First-principles data

At the r2SCAN+SOC level, In3Ga2N4As (R3m) (+0.75% uniaxial deformation along [0001]) shows a volume of 16.1 Å³/atom.